Calculated properties

Within MACE-MPA-0 (machine-learned potential), In$_6$Pt$_2$PrLaMg$_2$ (space group Pmm2, #25) is found to have a Hill-averaged shear modulus G$_H$ of 28.11 GPa, a Young's modulus (Voigt–Reuss–Hill average) of 74.09 GPa, a maximum zone-centre vibrational frequency of the computational cell of 316.4 cm^-1, a mixing energy relative to MgLaPtIn$_3$ and MgPrPtIn$_3$ in the Pmma structure of 0.168 meV/atom, a Voigt-Reuss-Hill Poisson ratio ν$_{VRH}$ of 0.318 and a v$_L$ (polycrystal) of 3.569 km s⁻¹. TlTaF6 (space group R-3m) was studied in SevenNet-0 (machine-learned potential), where its Hill-averaged shear modulus G$_H$ equals 6.95 GPa, its Young's modulus (Voigt–Reuss–Hill average) equals 18.69 GPa, its C$_{11}$ equals 38.23 GPa, its C$_{12}$ equals 22.21 GPa, its C$_{13}$ equals 10.40 GPa and its C$_{33}$ equals 25.83 GPa. NiCu$_3$Co$_4$P$_4$ (space group I$\bar{4}$2m, #121) was studied in PET-OMat-S (machine-learned potential), where its Hill-averaged shear modulus G$_H$ equals 35.25 GPa, its Young's modulus (Voigt–Reuss–Hill average) equals 99.30 GPa, its maximum zone-centre vibrational frequency of the computational cell equals 447.4 cm^-1, its mixing energy relative to CoNiP and CoCuP in the P4/nmm structure equals 0.499 meV/atom, its Voigt-Reuss-Hill Poisson ratio ν$_{VRH}$ equals 0.409 and its v$_L$ (polycrystal) equals 5.550 km s⁻¹. Co$_5$MnTi$_4$ (space group P4/mmm, #123) was studied in SevenNet-0 (machine-learned potential), where its Hill-averaged shear modulus G$_H$ equals 28.81 GPa, its Young's modulus (Voigt–Reuss–Hill average) equals 80.55 GPa, its C$_{11}$ equals 141.3 GPa, its C$_{12}$ equals 117.3 GPa, its C$_{13}$ equals 129.6 GPa and its C$_{33}$ equals 170.1 GPa. Sr$_4$AsP$_3$F$_4$ (space group Cm, #8) was studied in PET-MAD-S 1.6 (machine-learned potential), where its Hill-averaged shear modulus G$_H$ equals 26.36 GPa, its Young's modulus (Voigt–Reuss–Hill average) equals 68.64 GPa, its maximum zone-centre vibrational frequency of the computational cell equals 430.4 cm^-1, its mixing energy relative to SrAsF and SrPF in the Cmcm structure equals -5.333 meV/atom, its Voigt-Reuss-Hill Poisson ratio ν$_{VRH}$ equals 0.302 and its v$_L$ (polycrystal) equals 4.728 km s⁻¹. Ta5WMo6 (space group Immm) was studied in EAM (force field), where its Hill-averaged shear modulus G$_H$ equals 95.31 GPa, its Young's modulus (Voigt–Reuss–Hill average) equals 251.2 GPa, its Voigt-Reuss-Hill Poisson ratio ν$_{VRH}$ equals 0.318, its v$_L$ (polycrystal) equals 5.070 km s⁻¹, its transverse sound velocity v$_t$ of the polycrystalline aggregate equals 2.619 km s⁻¹ and its Debye temperature from elastic wave velocities equals 342.4 K. PbGe$_3$O$_8$ (space group P2, #3) was studied in DFT-PBEsol, where its Hill-averaged shear modulus G$_H$ equals 86.60 GPa, its Young's modulus (Voigt–Reuss–Hill average) equals 227.3 GPa, its maximum zone-centre vibrational frequency of the computational cell equals 738.2 cm^-1, its mixing energy relative to PbO$_2$ and GeO$_2$ in the Pbcn structure equals 52.92 meV/atom, its Voigt-Reuss-Hill Poisson ratio ν$_{VRH}$ equals 0.312 and its v$_L$ (polycrystal) equals 6.534 km s⁻¹. Within PET-OMat-S (machine-learned potential), Sn$_2$Pd$_2$Y (space group P4/nmm, #129) is found to have a Hill-averaged shear modulus G$_H$ of 16.26 GPa, a Young's modulus (Voigt–Reuss–Hill average) of 46.11 GPa, a C$_{11}$ of 98.53 GPa, a C$_{12}$ of 84.69 GPa, a C$_{13}$ of 88.93 GPa and a C$_{33}$ of 131.2 GPa.